First-principles data

Q: What does r²SCAN+rVV10 give for monolayer BiTeI stacked on monolayer SnS2?
A: The areal binding energy is 11.1 meV/Å², the interfacial distance is 3.57 angstrom and the interface dipole Δ is -0.0399 eV.

Q: What does r²SCAN+rVV10 give for monolayer PtO2 stacked on monolayer WSTe (remark: unreliable, as it has next to no gap)?
A: The areal binding energy is 21.0 meV/Å² and the interfacial distance is 3.19 angstrom.

Q: What does r²SCAN+rVV10 give for monolayer CdCl2 stacked on monolayer phosphorene?
A: The areal binding energy is 12.1 meV/Å², the interfacial distance is 3.46 angstrom and the interface dipole Δ is -0.0823 eV.

Task: estimate the r²SCAN+rVV10 result for monolayer GaS stacked on monolayer Mo0.75W0.25Se2.
Answer: areal binding energy 14.7 meV/Å², interfacial distance 3.52 angstrom and interface dipole Δ -0.0345 eV

Task: estimate the r²SCAN+rVV10 result for monolayer ZrSeS stacked on monolayer BiOI.
Answer: areal binding energy 12.2 meV/Å², interfacial distance 3.52 angstrom and interface dipole Δ 0.0720 eV

Task: estimate the r²SCAN+rVV10 result for monolayer BN stacked on monolayer SiH.
Answer: areal binding energy 10.0 meV/Å², interfacial distance 2.68 angstrom and interface dipole Δ -0.0979 eV

Q: What does r²SCAN+rVV10 give for monolayer PtS2 stacked on monolayer ZrS2?
A: The areal binding energy is 14.2 meV/Å², the interfacial distance is 3.30 angstrom and the interface dipole Δ is -0.0418 eV.

Q: What does r²SCAN+rVV10 give for In2Se3-down on MgPSe3?
A: The areal binding energy is 11.8 meV/Å², the interfacial distance is 3.61 angstrom and the interface dipole Δ is 0.0291 eV.

Q: What does r²SCAN+rVV10 give for monolayer PtS2 stacked on monolayer BiI3?
A: The areal binding energy is 11.4 meV/Å², the interfacial distance is 3.54 angstrom and the interface dipole Δ is 0.116 eV.

Q: What does r²SCAN+rVV10 give for monolayer PtS2 stacked on monolayer HfSe2?
A: The areal binding energy is 14.4 meV/Å², the interfacial distance is 3.38 angstrom and the interface dipole Δ is 0.0162 eV.

Task: estimate the r²SCAN+rVV10 result for monolayer InOCl stacked on monolayer arsenene.
Answer: areal binding energy 9.27 meV/Å², interfacial distance 3.52 angstrom and interface dipole Δ 0.00374 eV

Q: What does r²SCAN+rVV10 give for ZrSSe on PtSeTe (remark: unreliable, as it has next to no gap)?
A: The areal binding energy is 14.7 meV/Å², the interfacial distance is 3.61 angstrom and the interface dipole Δ is 0.332 eV.

Task: estimate the r²SCAN+rVV10 result for monolayer GaTe stacked on monolayer PtTe2.
Answer: areal binding energy 12.8 meV/Å², interfacial distance 3.81 angstrom and interface dipole Δ -0.114 eV

Q: What does r²SCAN+rVV10 give for monolayer PtSSe stacked on monolayer ZrSSe?
A: The areal binding energy is 14.5 meV/Å², the interfacial distance is 3.44 angstrom and the interface dipole Δ is -0.0912 eV.

Task: estimate the r²SCAN+rVV10 result for monolayer MgBr2 stacked on monolayer ZrS2.
Answer: areal binding energy 10.9 meV/Å², interfacial distance 3.42 angstrom and interface dipole Δ -0.0953 eV

Q: What does r²SCAN+rVV10 give for monolayer WTeS stacked on monolayer WTe2?
A: The areal binding energy is 17.9 meV/Å², the interfacial distance is 3.62 angstrom and the interface dipole Δ is 0.137 eV.

Task: estimate the r²SCAN+rVV10 result for monolayer CdCl2 stacked on monolayer In2Se3-tet.
Answer: areal binding energy 9.89 meV/Å², interfacial distance 3.40 angstrom and interface dipole Δ -0.0377 eV

Task: estimate the r²SCAN+rVV10 result for monolayer WTeS stacked on monolayer Mo0.5W0.5S2.
Answer: areal binding energy 18.0 meV/Å², interfacial distance 3.36 angstrom and interface dipole Δ 0.0259 eV

Q: What does r²SCAN+rVV10 give for PtSSe on InSe?
A: The areal binding energy is 12.9 meV/Å², the interfacial distance is 3.50 angstrom and the interface dipole Δ is -0.0890 eV.

Task: estimate the r²SCAN+rVV10 result for monolayer PtTeS stacked on monolayer Mo0.25W0.75Te2 (remark: unreliable, as it has next to no gap).
Answer: areal binding energy 18.0 meV/Å², interfacial distance 3.49 angstrom and interface dipole Δ 0.632 eV

Task: estimate the r²SCAN+rVV10 result for monolayer MoS2 stacked on monolayer Mo0.75W0.25Se2.
Answer: areal binding energy 17.5 meV/Å², interfacial distance 3.48 angstrom and interface dipole Δ 0.0241 eV

Q: What does r²SCAN+rVV10 give for LaOCl on BiTeBr?
A: The areal binding energy is 9.47 meV/Å², the interfacial distance is 3.33 angstrom and the interface dipole Δ is -0.0222 eV.

Q: What does r²SCAN+rVV10 give for monolayer MoS2 stacked on monolayer ZrSSe?
A: The areal binding energy is 15.7 meV/Å², the interfacial distance is 3.38 angstrom and the interface dipole Δ is -0.0276 eV.

Task: estimate the r²SCAN+rVV10 result for monolayer CdBr2 stacked on monolayer WSe2.
Answer: areal binding energy 12.7 meV/Å², interfacial distance 3.55 angstrom and interface dipole Δ -0.0395 eV

Q: What does r²SCAN+rVV10 give for monolayer AlOCl stacked on monolayer PtSSe?
A: The areal binding energy is 11.5 meV/Å², the interfacial distance is 3.47 angstrom and the interface dipole Δ is -0.124 eV.

Task: estimate the r²SCAN+rVV10 result for monolayer MoSSe stacked on monolayer MoSeTe.
Answer: areal binding energy 17.6 meV/Å², interfacial distance 3.77 angstrom and interface dipole Δ 0.0724 eV

Task: estimate the r²SCAN+rVV10 result for monolayer CF stacked on monolayer Bi2Se3.
Answer: areal binding energy 12.1 meV/Å², interfacial distance 2.97 angstrom and interface dipole Δ -0.0638 eV

Q: What does r²SCAN+rVV10 give for monolayer Bi2Te3 stacked on monolayer In2Se3-tet?
A: The areal binding energy is 12.6 meV/Å², the interfacial distance is 3.59 angstrom and the interface dipole Δ is 0.000273 eV.

Q: What does r²SCAN+rVV10 give for monolayer antimonene stacked on monolayer GaGeTe?
A: The areal binding energy is 11.4 meV/Å², the interfacial distance is 3.92 angstrom and the interface dipole Δ is 0.0672 eV.

Task: estimate the r²SCAN+rVV10 result for monolayer BiOCl stacked on monolayer GaGeTe.
Answer: areal binding energy 12.0 meV/Å², interfacial distance 3.59 angstrom and interface dipole Δ 0.0122 eV

Task: estimate the r²SCAN+rVV10 result for monolayer Ca(OH)2 stacked on monolayer WTeS.
Answer: areal binding energy 13.7 meV/Å², interfacial distance 2.33 angstrom and interface dipole Δ -0.174 eV

Task: estimate the r²SCAN+rVV10 result for In2Se3-tet on SbI3.
Answer: areal binding energy 10.5 meV/Å², interfacial distance 3.64 angstrom and interface dipole Δ 0.0159 eV